Computed values

[MACE-MPA-0 (machine-learned potential)] Ca4PSbO in I4mm: lowest optical phonon at the zone centre (negative if imaginary) = 78.39 cm⁻¹